With LAK on r²SCAN geometries, we obtain for an O atom (bonded to 2 Ga and 1 Zn; 3.50 Å from the defect) at an O vacancy (charge +2; the missing O was bonded to 3 In and 1 Ga; nearest metals Ga at 2.1 Å, In at 2.3 Å, In at 2.6 Å, In at 2.6 Å and Ga at 3.3 Å) in amorphous InGaZnO4 of low density (5.53 g/cm³) (remark: such values missed their lab check; a learned potential made the glass; includes a lasting rearrangement of the glass) a quadrupole coupling C_Q of ¹⁷O of 5.81 MHz.
Calculations on C-covered RhAl(110) surface with Al/Rh termination (atomic C adlayer) (cell cross-section 1.01 nm^2) with optB88-vdW//rev-vdW-DF2 (remark: not checked against measurements; the surface itself rearranges; may be far too high, as forms that rebuild the surface were set aside) yield a mean formation energy per adsorbate (9.9 per nm², against CH4(g) and H2(g)) of 3.33 eV.
With PBEsol on HSE06 geometries, we obtain for interstitial Au in monoclinic HfO2 (space group P21/c) (charge 0, spin 1/2, about C1 symmetry, nucleus: O with 4 Hf at 2.06 to 2.46 Å and 1 Au at 2.35 Å, 2.35 Å from the atom with the most spin) (remark: this charge is never the stable one) an isotropic ¹⁷O hyperfine coupling a of -53.7 MHz, an axial ¹⁷O hyperfine coupling b (A∥ = a + 2b) of -11.9 MHz, a quadrupole coupling eQVzz/h of ¹⁷O of -1.43 MHz and a net spin on the atom (in its Voronoi cell) of 0.084 electrons.
Calculations on the reaction CH3NH* → CH3* + NH* on Si/Ti-terminated C54-TiSi2(131) (axes a < b < c) with RPBE//rev-vdW-DF2 yield an activation barrier from the adsorbed reactant of 1.44 eV.